Calculated properties

amorphous InGaZnO4 of low density (5.53 g/cm³), O vacancy (charge +1; the missing O was bonded to 2 In and 1 Ga; nearest metals Ga at 1.8 Å, In at 2.4 Å, In at 3.0 Å, Zn at 3.1 Å and In at 3.4 Å)
functional: LAK on r²SCAN geometries
remark: not checked against measurements; a learned potential made the glass; it may ionize in a larger cell; this form is never the stable one in HSE06
square root of the second central moment of the full EPR spectrum due to In, Ga and H hyperfine interactions: 101.7 mT
second-moment width √M2 of the full In, Ga and H ESR hyperfine envelope omitting the nucleus with the largest share of M2: 29.6 mT
effective fraction of the ~170-atom cell over which the spin is delocalised (participation ratio): 0.034

a-SiO2 (4.1 OH/nm²), reaction O-H* + Ru(EtCp)2 → O-Ru(EtCp)* + EtCpH (Ru(EtCp)2 = bis(ethylcyclopentadienyl)ruthenium) at a full inhibitor layer of tris(dimethylamino)(methyl)silane (bound by SiMe(NMe2)3 + H* → SiC5H15N2* + C2H7N; 1.4 per nm²), less one molecule per cell,, 1.45 nm² supercell, gas pressure 10 Pa
functional: transition-state theory on rev-vdW-DF2//r²SCAN+rVV10
remark: not checked against measurements; one patch of a glass that a learned potential made; the slab has a lower form; with estimated vibrations
activation energy of the reaction from the adsorbed state, from the local Arrhenius slope at 250 °C: 1.98 eV
log10[k(250 °C)/s⁻¹] for the adsorbed precursor state reacting: -6.3
log10 of the back-reaction rate constant in s⁻¹ at 250 °C: 1.3
EA (Arrhenius) for volatile product desorption at 250 °C: 1.92 eV
common logarithm of k_des in s⁻¹ for the volatile product at 250 °C: -2.4
log10 of the site-normalised forward rate (s⁻¹) at 250 °C, reverse step neglected: -11.3

pristine Ru(0001), TiCl4 adsorbed on a full inhibitor layer of bis(dimethylamino)dimethylsilane (bound by SiMe2(NMe2)2 → SiC6H17N2* + ½ H2; 1.9 per nm²), less one molecule per cell,, 1.57 nm² supercell, gas pressure 10 Pa
functional: transition-state theory on r²SCAN+rVV10
remark: not checked against measurements; with estimated vibrations
log₁₀ of the equilibrium fractional surface coverage of the undissociated molecule at 250 °C, reactions excluded: 0.0